Calculated properties

## Zr4TiTc4 in I4/mmm
DFT-r2SCAN results
heat of formation: -0.37 eV/atom

## monoclinic CaTe<sub>2</sub>Br in C2, monoclinic
r2SCAN+rVV10 results
heat of formation: -1.23 eV/atom

## orthorhombic Sc<sub>2</sub>BN in Cmcm, orthorhombic
DFT-r2SCAN results
average volume per atom: 12.4 Å³ per atom

## cubic PdRhMg<sub>2</sub> in Fm-3m, cubic
DFT-PBEsol results
average volume per atom: 14.9 Å³ per atom

## hexagonal PbHgSr in P6<sub>3</sub>mc, hexagonal
DFT-r2SCAN results
density: 8.99 g/cm³
energy relative to the most stable decomposition products: -41 meV atom⁻¹
cohesive energy per atom: 2.28 eV/atom
density of states at the Fermi level: 0.12 per eV per atom

## LiSr3TaO6 in R-3c
DFT-r2SCAN results
heat of formation: -3.08 eV/atom

## hexagonal Sm<sub>3</sub>WO<sub>9</sub>B in P6<sub>3</sub>, hexagonal
DFT-r2SCAN results
remark: 4f moments left out
magnetic moment: 0.00 μB/atom

## vacancy-ordered double perovskite rubidium hexachloropalladate in Fm-3m, cubic
r2SCAN+rVV10 results
main component V<sub>zz</sub> of the chlorine EFG tensor: 26.88 10²¹ V/m²
chlorine quadrupole asymmetry parameter: 0.00
ν<sub>NQR</sub>(³⁵Cl): 26.55 MHz
³⁵Cl nuclear quadrupole coupling constant: 53.09 MHz

## cubic SnRuY<sub>2</sub> in Fm-3m, cubic
DFT-r2SCAN results
heat of formation: -0.47 eV/atom

## DyB3O6 in C2
r2SCAN, of the electrons alone, at long wavelengths results
refractive index (RI): 1.644
refractive index anisotropy (Δn): 0.125

## trigonal Li<sub>2</sub>SeCl<sub>6</sub> in P-31m, trigonal
r2SCAN+rVV10 results
density: 2.59 g/cm³
energy relative to the most stable decomposition products: 18 meV atom⁻¹
cohesive energy per atom: 2.75 eV/atom

## orthorhombic SrLiGe<sub>2</sub> in Pnma, orthorhombic
r2SCAN+rVV10, from the Fermi surface results
mean plasma energy ħω_p: 2.67 eV

## Sr4NiPdCu2 in Pm
isotropic Eliashberg theory in r2SCAN results
r2SCAN-based critical temperature within the isotropic Migdal–Eliashberg formalism: 0.0 K

## monoclinic Au<sub>2</sub>NaK<sub>3</sub>As<sub>2</sub> in P2<sub>1</sub>/m, monoclinic
r2SCAN+rVV10 results
average volume per atom: 27.0 Å³ per atom

## orthorhombic lead metaborate (PbB<sub>2</sub>O<sub>4</sub>) in Pbcn, orthorhombic
DFT-HSE06 results
theoretical band gap: 4.64 eV

## cubic Al<sub>2</sub>ScLu in Fm-3m, cubic
DFT-r2SCAN results
density: 5.63 g/cm³
energy relative to the most stable decomposition products: 22 meV atom⁻¹
cohesive energy per atom: 4.32 eV/atom
density of states at the Fermi level: 0.29 per eV per atom